Computed values

## an isolated pair of neutral H atoms, lowest electronic state found, head-on collision, by centre-of-mass energy
scalar-relativistic MP2 results
remark: not checked against measurements
closest-approach distance at 1 eV: 0.3947 Å
closest-approach distance at 3 eV: 0.3607 Å
closest-approach distance at 10 eV: 0.2865 Å
closest-approach distance at 30 eV: 0.1926 Å
closest-approach distance at 100 eV: 0.0965 Å

## one Ti atom on freestanding single-layer h-BN with an isolated N monovacancy, deposited from above, final relaxed position
r2SCAN+rVV10 results
Bader charge of Ti: 0.87 e
Hirshfeld magnetic moment of Ti: 0.63 Bohr magnetons
total spin magnetic moment: 1 Bohr magnetons
d_min(Ti–B): 2.16 Å

## bare TiN(100) slab, reaction BuCHCH2 → C6H11* + H* (by C-H scission, on the surface's metal atoms; BuCHCH2 = 1-hexene), cell footprint 1.16 nm²
rev-vdW-DF2//r2SCAN+rVV10 results
remark: r2SCAN+rVV10 missed its lab check on barriers
transition-state energy referenced to the reactants at infinite separation: 0.70 eV

## wurtzite Al0.67Sc0.33N co-doped with Si on 4.17% of cation sites and C on 4.17% of anion sites, no applied stress, one SQS realization with cell contents Al30Sc16Si2C2N46
r2SCAN+rVV10 results
remark: not checked against measurements
lattice parameter a: 3.265 Å
c-axis length: 4.978 Å

## TaN (tantalum nitride) in P-6m2, no. 187, WC-type, [2-1-10] tension under a constant hydrostatic pressure of 4 GPa, other stress components relaxed, stress and strain relative to the hydrostatic state
r2SCAN meta-GGA results
Ta-N bond length (most elongated bond of this type) under a tensile strain of 12.5%: 2.314 Å
Ta-N bond length (most elongated bond of this type) under a tensile strain of 15%: 2.334 Å
Ta-N bond length (most elongated bond of this type) under a tensile strain of 17.5%: 2.354 Å
Ta-N bond length (most elongated bond of this type) under a tensile strain of 20%: 2.374 Å
Ta-N bond length (most elongated bond of this type) under a tensile strain of 22.5%: 2.392 Å
Ta-N bond length (most elongated bond of this type) under a tensile strain of 25%: 2.408 Å

## free-standing (001) slab of monoclinic (P21/c) HfO2 with 5 cation layers, zero adsorbate coverage
r2SCAN+rVV10 results
remark: not checked against measurements
mean nearest-neighbor cation–anion distance in cation layer 1 from the surface (two-face average): 2.053 Å
mean nearest-neighbor cation–anion distance in cation layer 2 from the surface (two-face average): 2.112 Å
mean nearest-neighbor cation–anion distance in cation layer 3 from the surface (two-face average): 2.118 Å

## gas-phase InFBr fragmenting into InBr and atomic fluorine
CCSD(T)//ωB97X-D3(BJ) results
remark: not checked against measurements
bond cleavage energy at 0 K: 2.72 eV

## Sb-doped m-ZrO2 (P21/c), 18.8 cat% Sb, with 4.69% compensating O vacancies, no applied stress, one SQS realization with cell contents Zr26Sb6O61
DFT (PBEsol) results
remark: not checked against measurements
ΔE vs. Pca2_1: -5.5 meV per formula unit

## (Si2Ga)≡N• dangling bond near the Si3N4/polar GaN interfaces, 1.3 Å into the amorphous Si3N4 from interface 1, the Ga face, (0001), of GaN against Si3N4, total charge 0, reaction: N• + H2 → N-H + H
HSE06 hybrid DFT results
remark: one path at one site in one model; the H2 is bound to the site; the released atom ends up bonded, not free; a doubtful saddle; no saddle lies above both ends; not checked against measurements
activation energy of the reverse reaction: 0.56 eV

## solid Cu2(C6H10)2(C2O4) (C6H10 has SMILES CCC#CCC, C2O4 has SMILES O=C([O-])C(=O)[O-]), molecular crystal, space group P21/c, Z = 2 in the primitive cell
rev-vdW-DF2 results
remark: this method missed its lab check on differences between like compounds; melting and decomposition are ignored; this method overstates metal-organics' vapor pressures, on average over tenfold; this functional's sublimation energies depend on the pseudopotentials
log10(p_vap/Pa) at 25 °C: -9.1
log10(p_vap/Pa) at 150 °C: -0.3
log10(p_vap/Pa) at 200 °C: 1.9
log10(p_vap/Pa) at 250 °C: 3.7
temperature at which the vapour pressure of the solid reaches 1 Torr: 479 K

## Lu4Rh7Ge6 (lutetium rhodium germanide) in Im-3m, no. 229, r2SCAN lattice parameters and atomic positions
LAK results
ballistic conductance per unit area across the (001) plane: 0.326 ×10¹⁵ S/m²
ballistic conductance per unit area across the (110) plane: 0.342 ×10¹⁵ S/m²
ballistic conductance per unit area across the (111) plane: 0.345 ×10¹⁵ S/m²

## the Σ85 (13 1 0)[001] symmetric tilt grain boundary in bcc Mo
DFT (PBEsol) results
remark: the same calculation in r2SCAN missed its lab check; may depend on the cell's size
γGB: 1.281 J/m^2